Calculated properties

bond scission of adsorbed CH2CHCHCH2O that gives CH2CHCHCH2* and O* on ruthenium (10-11)
functional: harmonic transition-state theory on RPBE//rev-vdW-DF2
log10 of the forward rate constant in s⁻¹ (200 °C): 6.1
log10 of the forward rate constant in s⁻¹ (300 °C): 7.5
log10 of the forward rate constant in s⁻¹ (400 °C): 8.4
log10 of the backward rate constant in s⁻¹ (300 °C, per site at unit coverages): -0.8